C5H4N2O3S2 in P-1, -3.6% isotropic strain within the (001) plane
functional: HSE06+D3(BJ)
calculated band gap: 3.03 eV